Simulation summary

ZnO (P63mc) with Mo on 6.25% of the Zn sites (2.6×10²¹ cm⁻³), periodic array of neutral dopants, at the undoped r2SCAN lattice, site symmetry m, no spin-orbit coupling
functional: HSE06 on r²SCAN geometries
remark: not checked against measurements; another form is close in energy, and other methods may prefer it
theoretical mean energy of the second-lowest majority-spin Mo d level in the gap above the valence band edge: 2.42 eV
theoretical bottom of the second-lowest majority-spin Mo d level in the gap (above the valence band edge): 2.03 eV
theoretical top of the second-lowest majority-spin Mo d level in the gap (above the valence band edge): 2.75 eV
filling of the second-lowest majority-spin Mo d level in the gap: 100 %
share on Mo of the second-lowest majority-spin Mo d level in the gap: 66 %